DFT results

Q: What does r2SCAN give for AgMg2WO6 [P1]?
A: The Ag-projected mean phonon frequency is 137 cm⁻¹, the Mg-projected mean phonon frequency is 304 cm⁻¹, the W-projected mean phonon frequency is 177 cm⁻¹ and the O-projected mean phonon frequency is 437 cm⁻¹.

Q: What does r2SCAN give for Ca2Ge7O16 [P-4b2]?
A: The Ca-projected mean phonon frequency is 222 cm⁻¹, the Ge-projected mean phonon frequency is 292 cm⁻¹ and the O-projected mean phonon frequency is 498 cm⁻¹.

Q: What does r2SCAN give for SrZnSbF [P4/nmm]?
A: The average phonon frequency ⟨ω⟩ is 143 cm⁻¹, the Debye characteristic temperature from the first moment of the phonon spectrum is 275 K, the largest gap in the vibrational density of states (VDOS) is 0 cm⁻¹, the ZPE is 26.7 meV atom⁻¹ and the gravimetric heat capacity at constant volume (298 K) is 0.324 kJ/(kg K).

Q: What does r2SCAN give for MgSi₂₃ [Pm3̄n]?
A: The Mg-projected mean phonon frequency is 85 cm⁻¹ and the Si-projected mean phonon frequency is 319 cm⁻¹.